{"formula": "ZrSiO4", "sg": "I41/amd", "case": "vacancy of O next to a vacancy of Si, charge -1, spin 1/2, about C1 symmetry, nucleus: Si with 4 O at 1.62 to 1.63 Å, 3.74 Å from the atom with the most spin", "xc": "HSE06", "remark": "this charge is never the stable one", "net spin on the atom (in its Voronoi cell) [electrons]": 0.009, "net s spin on the atom (in its PAW sphere) [electrons]": 0.003, "net p spin on the atom (in its PAW sphere) [electrons]": 0.006, "net d spin on the atom (in its PAW sphere) [electrons]": 0.003}
{"formula": "AlRu", "sg": "#221", "case": "In_Al", "xc": "PBEsol on r2SCAN geometries", "remark": "not checked against measurements", "solution energy (against bulk In and bulk Al) [eV]": 1.97}
{"formula": "amorphous In-Ga-Zn-O (In:Ga:Zn = 10:1:1)", "case": "O atom (bonded to 3 In; 1.74 Å from the defect) at interstitial H (charge -1; as a hydroxyl; nearest metals In at 2.3 Å, Zn at 2.4 Å, In at 2.5 Å, In at 2.7 Å and In at 2.9 Å)", "xc": "r2SCAN", "remark": "such values missed their lab check; a learned potential made the glass; it may ionize in a larger cell; metals trap two of the electrons, and in HSE06 such forms are almost never as stable as charge +1; includes a lasting rearrangement of the glass", "quadrupole coupling C_Q of ¹⁷O [MHz]": 4.63, "field-gradient asymmetry η": 0.16}
{"formula": "MoF6* ⟶ MoF5* + F* on a 14.8 nm⁻² F-precovered, Si-terminated Mo3Si(110) surface", "case": "supercell area of 1.35 nm²", "xc": "optB88-vdW//rev-vdW-DF2", "remark": "the same calculation in rev-vdW-DF2 missed its lab check on clean surfaces' barriers; the surface itself rearranges; the layer has a lower arrangement that the search missed; the saddle has no imaginary mode on a rigid slab; the layer rearranges into a higher form than its reference, and a lower one may exist; may include a further rebuilding of the surface", "activation barrier from the adsorbed reactant [eV]": 0.51}
{"formula": "Si(111), with one OH on each top Si atom", "case": "1.15 nm² supercell", "xc": "r2SCAN+rVV10", "highest occupied level of the slab's upper half (relative to vacuum) [eV]": -4.36, "lowest unoccupied level of the slab's upper half (relative to vacuum) [eV]": -3.26}
{"formula": "clean Mo(110)", "case": "band of the C-O stretch of O bonded to C and two Mo (the lower in wavenumber of 2 such; one mode per cell) at the reacting site after the step CoCp(CO)2 → Co(C5H5)(CO)* + CO*, 1.1 nm² surface cell", "xc": "PBEsol", "remark": "the product may have lower forms", "mean length of the stretching bonds [Å]": 1.350}
{"formula": "a-Al2O3 on monolayer MoS2", "case": "S atom (bonded to 3 Mo at 2.38 to 2.39 Å; 3.1 Å from the defect's centre; 1.6 Å into the monolayer MoS2 from the interface) at S on O's site (charge 0; 1.0 Å into the amorphous Al2O3 from the interface) in a stack", "xc": "HSE06 ΔSCF on HSE06+D3(BJ) geometries", "remark": "atoms' shifts narrowly missed their lab check; one small model of the interface", "core-level S 2p binding-energy shift (relative to the mean line inside the monolayer MoS2 without the defect) [eV]": -0.05}
{"formula": "clean Ru(0001)", "case": "C atom (bonded to 3 H and B, and to Ru of the surface; one of 3 alike) of intact adsorbed BMe3, surface coverage 0.99 nm⁻²", "xc": "r2SCAN ΔSCF on r2SCAN+rVV10 geometries", "remark": "its lab check passed, but had no case like this", "core-level C 1s binding energy (from the Fermi level, calibrated to one measured line) [eV]": 283.68}
{"formula": "α-cristobalite SiO2(101) surface with 4.9 single silanol groups per nm²", "case": "band of the Hf-N stretch of N bonded to two C and Hf (mixed with the skeletal bend at N bonded to two C and Hf; the lower in wavenumber of 2 such; one mode per cell) at the reacting site before the step O-Hf(C5H5)(NMe2)2* → O-HfH(C5H5)(NMe2)* + MeN=CH2 (earlier: HfCp(NMe2)3 binds at O-H and loses NMe2 as HNMe2), 1.6 nm² surface cell", "xc": "r2SCAN+rVV10", "mean length of the stretching bonds [Å]": 2.104, "Cartesian force constant between the bond's two atoms (along the bond) [eV/Å²]": 12.1, "share of the named motion in the band [%]": 38}
{"formula": "amorphous-phase Ga2O3", "case": "O atom (bonded to 3 Ga; 2.08 Å from the defect) at an O vacancy with one H 2.1 Å away (charge -1; as H on metal; the missing O was bonded to 3 Ga; the metals nearest to the vacant site are Ga at 1.4 Å, Ga at 1.6 Å, Ga at 2.2 Å, Ga at 3.2 Å and Ga at 3.6 Å)", "xc": "HSE06 on r2SCAN geometries", "remark": "such values missed their lab check; a learned potential made the glass; metals trap two of the electrons", "quadrupole coupling C_Q of ¹⁷O [MHz]": 6.67}
{"formula": "Cu", "sg": "#225", "case": "under (111)[1-10] shear, all other stress components relaxed", "xc": "r2SCAN", "true shear stress (at 17.5% shear strain) [GPa]": 2.33}
{"formula": "reaction Al(C2H5)* + H* → Al* + C2H6* on Al/Cu-terminated θ-CuAl2(101)", "xc": "harmonic transition-state theory on r2SCAN+rVV10//rev-vdW-DF2", "remark": "the same calculation in rev-vdW-DF2 missed its lab check on barriers", "log10 of the forward rate constant in s⁻¹ (200 °C, per site at unit coverages)": -4.2, "log10 of the forward rate constant in s⁻¹ (300 °C, per site at unit coverages)": -1.2, "log10 of the forward rate constant in s⁻¹ (400 °C, per site at unit coverages)": 0.9, "log10 of the backward rate constant in s⁻¹ (300 °C, per site at unit coverages)": -1.1}
{"formula": "AlN", "case": "Zr_Al-Sc_Al pair, charge -1, spin 1, about Cs symmetry, nucleus: Al with 4 N at 1.80 to 1.91 Å, 3.2 Å from the atom with the most spin, mean of 2 alike", "xc": "PBEsol on HSE06 geometries", "remark": "the isotropic part lacks core polarization", "isotropic ²⁷Al hyperfine coupling a [MHz]": 11.3, "axial ²⁷Al hyperfine coupling b (A∥ = a + 2b) [MHz]": 0.64}
{"formula": "α-Al2O3", "sg": "R-3c", "case": "interstitial Ta, net spin 0 μB at charge +3 and 1 μB at charge +2, in a metastable form at charge +2", "xc": "HISS", "remark": "one charge is never the lowest (negative U); it has rearranged away from the named sites; such barriers missed their lab check, and real ones can be far lower", "Marcus capture barrier (electron capture at charge +3) [eV]": 1.04}
{"formula": "NO adsorbed on β-Si3N4(0001) with 6.0 OH and 6.0 NH per nm²", "case": "coverage 0.67 per nm², intact", "xc": "r2SCAN+rVV10", "remark": "not checked against measurements; the surface is metastable, as it has a lower form", "adsorption energy (negative if bound) [eV]": -0.23}
{"formula": "In-Zn-O in the amorphous phase (In:Zn at. ratio 1:3)", "case": "Zn atom (bonded to 4 O; 3.72 Å from the defect) at an O vacancy holding one H (charge -1; as H on metal; the missing O was bonded to 2 In and 1 Zn; nearest metals Zn at 1.9 Å, In at 2.1 Å, In at 2.2 Å, Zn at 2.6 Å and Zn at 2.9 Å)", "xc": "HSE06 on r2SCAN geometries", "remark": "such values missed their lab check; a learned potential made the glass; it may ionize in a larger cell; metals trap two of the electrons, and in HSE06 such forms are almost never as stable as charge +1", "quadrupole coupling C_Q of ⁶⁷Zn [MHz]": 19.0}
{"formula": "H–I bond cleavage in adsorbed HI, leaving H* and I*, on Ni2Al3(10-11) with Al termination", "xc": "RPBE//rev-vdW-DF2", "remark": "not checked against measurements", "reaction energy (each species adsorbed separately) [eV]": -2.21}
{"formula": "4H-SiC", "case": "Sc_Si-Cl_C pair, polytype 4H, defect charge -1, local symmetry C1", "xc": "r2SCAN", "bond length Cl-Si (the shortest at the defect) [Å]": 2.151, "net spin moment [μB]": 1}
{"formula": "calcium and tantalum co-doped o-HfO2 (Pbcn), dopant contents 6.25% Ca and 12.5% Ta of cation sites", "case": "stress-free, Hf26Ta4Ca2O64 SQS supercell, one configuration", "xc": "r2SCAN", "remark": "not checked against measurements", "energy relative to the polar Pca21 phase [meV per formula unit]": 4.5}
{"formula": "GaAs", "case": "Sn_Ga-Mg_Ga pair, charge 0, atom: Mg with 4 As at 2.53 to 2.55 Å, part of the defect", "xc": "r2SCAN", "Bader charge of Mg (ground state) [e]": 1.53}
{"formula": "a single N adatom on Al(100)", "xc": "r2SCAN+rVV10", "distance to the nearest Al atom (at the easiest hop's saddle) [Å]": 1.86, "height above the clean surface's outermost atom (at the easiest hop's saddle) [Å]": -0.48, "magnitude of its Hirshfeld spin moment (at the easiest hop's saddle) [μB]": 0.00}
{"formula": "AlSb", "sg": "#216", "case": "Si substituting for Sb at the Sb core of a 30° Shockley partial, Burgers vector 1/6⟨112⟩, line along ⟨110⟩, glide plane (111), core structure: glide set, with its core atoms paired along the line, one defect per 17.5 Å of line", "xc": "dielectric-dependent r2SCAN hybrid on r2SCAN geometries", "remark": "the same calculation in r2SCAN missed its lab check in Si; includes the potential of a charged line, which depends on the cell", "binding energy to the dislocation (positive if they attract, charge -1) [eV]": 0.41}
{"formula": "Mn substituting for Si at the (101) twin boundary in C54 TiSi2", "case": "substituting for Si 4.1 Å from the boundary plane, one solute atom per 0.80 nm², with a the shortest axis and c the longest", "xc": "r2SCAN", "remark": "not checked against measurements", "segregation energy from a substitutional site in bulk TiSi2 (negative if bound) [eV]": -0.09}
{"formula": "In-Ga-O in the amorphous phase (In:Ga at. ratio 2:1)", "case": "O atom (bonded to 2 In and 1 Ga; to 4 In without the defect; 2.20 Å from the defect) at interstitial H (charge -1; as a hydroxyl; nearest metals In at 2.5 Å, Ga at 2.7 Å, In at 2.8 Å, In at 2.8 Å and Ga at 2.9 Å)", "xc": "r2SCAN", "remark": "such values missed their lab check; a learned potential made the glass; it may ionize in a larger cell; metals trap two of the electrons, and in HSE06 such forms are almost never as stable as charge +1; includes a lasting rearrangement of the glass", "quadrupole coupling C_Q of ¹⁷O [MHz]": 3.53, "field-gradient asymmetry η": 0.56}
{"formula": "Pt", "sg": "#225", "case": "[011] step on the (100) surface, no reconstruction, monolayer-high, from the (3 -1 1) vicinal surface with 4.2 Å wide terraces", "xc": "r2SCAN+rVV10 on rescaled PBEsol geometries", "remark": "rough, as it depends on the slab's thickness; such dipoles came out smaller than the few measured ones", "step dipole moment per period (positive if it lowers the work function) [D]": 0.051}
{"formula": "(-111) facet of monoclinic HfO2 hydroxylated to 2.3 terminal and 2.3 bridging OH sites per nm²", "case": "band of the Mo-O stretch of O bonded to Hf and Mo (one mode per cell) at the reacting site after the step O-MoF5* + H2O → O-MoF4(OH)* + HF (earlier: MoF6 binds at O-H and loses F as HF), 1.3 nm² surface cell", "xc": "rev-vdW-DF2", "remark": "other bonds also changed, which the equation doesn't show; the product may have lower forms", "mean length of the stretching bonds [Å]": 1.729}
{"formula": "MgO", "case": "Ti_Mg-F_O pair, charge +1, spin 1, about C4v symmetry, nucleus: O with 5 Mg at 2.09 to 2.14 Å and 1 Ti at 2.13 Å, 2.13 Å from the atom with the most spin, mean of 4 alike", "xc": "PBEsol on HSE06 geometries", "isotropic ¹⁷O hyperfine coupling a [MHz]": 1.48, "axial ¹⁷O hyperfine coupling b (A∥ = a + 2b) [MHz]": -2.38, "quadrupole coupling eQVzz/h of ¹⁷O [MHz]": 0.50, "net spin on the atom (in its Voronoi cell) [electrons]": 0.039}
{"formula": "Bi3SbTe6", "sg": "#166", "case": "Ru_i, ordered alloy, under the most favorable growth conditions for the defect, Δμ_Ru = -0.92 eV relative to the elemental phase", "xc": "r2SCAN+rVV10 with HSE06 band edges", "remark": "a lower state may be missing; the defect may not keep this charge in a larger cell; not checked against measurements", "formation energy with Fermi level at valence band top (charge +4) [eV]": 2.26}
{"formula": "Ga-Zn-O in the amorphous phase (Ga:Zn at. ratio 1:5)", "case": "O atom (of a hydroxyl; neighbours Ga at 1.89 Å (which has 4 O), Zn at 2.10 Å (3 O), Zn at 2.44 Å (5 O); H at 0.995 Å; 1.0 Å from the defect) at an O vacancy holding two H (charge +2; as one H on metal and a hydroxyl; the missing O was bonded to 4 Zn; nearest metals Zn at 1.9 Å, Zn at 2.0 Å, Zn at 2.4 Å, Zn at 2.7 Å and Zn at 3.5 Å)", "xc": "LAK on r2SCAN geometries", "remark": "such values missed their lab check; a learned potential made the glass", "quadrupole coupling C_Q of ¹⁷O [MHz]": -5.25, "field-gradient asymmetry η": 0.62}
{"formula": "short-circuited RuAl(001)/Ga0.67Sc0.33N(0001)/RuAl(001) capacitor with a wurtzite film and Al-terminated electrodes", "case": "thickness 8 cation planes, zigzag-chain ordered alloy (minority cation), CsCl-type RuAl electrodes strained to the film's lattice, abrupt monodomain model, planes counted from the electrode P points away from", "xc": "r2SCAN+rVV10", "remark": "not checked against measurements", "out-of-plane polar cation-anion offset in cation plane 1 [Å]": 0.61, "out-of-plane polar cation-anion offset in cation plane 2 [Å]": 0.58, "out-of-plane polar cation-anion offset in cation plane 3 [Å]": 0.58, "out-of-plane polar cation-anion offset in cation plane 4 [Å]": 0.58, "out-of-plane polar cation-anion offset in cation plane 5 [Å]": 0.58, "out-of-plane polar cation-anion offset in cation plane 6 [Å]": 0.58}
{"formula": "SiH3 on Ni/Si-terminated NiSi(111) in the presence of preadsorbed chlorine (6.9 × 10¹⁴ atoms/cm²)", "case": "supercell area of 1.16 nm²", "xc": "r2SCAN+rVV10//rev-vdW-DF2", "remark": "the same calculation in rev-vdW-DF2 missed its lab check on clean surfaces", "formation energy (against SiH4(g) and H2(g)) [eV]": -0.61, "change in adsorption energy from the clean surface (positive if weaker) [eV]": 0.36}
{"formula": "interstitial Cl near the interface of amorphous Al2O3 on amorphous InGaZnO4", "case": "0.9 Å into the amorphous InGaZnO4 from interface 1, bonded to 1 Ga + 1 Zn at charge +1, bonded to 1 Ga + 1 Zn at charge -1", "xc": "HISS", "remark": "one site in one model; a metastable level in HSE06; the glass itself may hold the carrier; includes a wider rearrangement of the stack; the defect moves or rebonds away from this site; not converged with the cell's size; the same calculation in HSE06 missed its lab check", "transition level above valence band of amorphous InGaZnO4 (0/-1) [eV]": 0.90}